Calculated properties

[r2SCAN+rVV10] P63mc BeO(11-20) on Fm-3m HfN(100) (remark: this method missed its lab check): out-of-plane static permittivity of the film's bulk crystal = 6.71, bulk-crystal electronic permittivity of the film material in the film's out-of-plane direction = 2.95
[r2SCAN+rVV10] WS₂ monolayer with a cubic ZrO₂ (111) overlayer (remark: this method missed its lab check): out-of-plane static permittivity of the film's bulk crystal = 37.8, bulk-crystal electronic permittivity of the film material in the film's out-of-plane direction = 5.33